H-covered Ge(001)-2×1, reaction PH3(g) + H* → PH2* + H2(g) (exchange with a surface group; the two bonds swap partners) at a surface Sn atom next to Ge, 2.56 nm² cell
functional: r2SCAN+rVV10
length of the new P-Sn bond in the product: 2.53 Å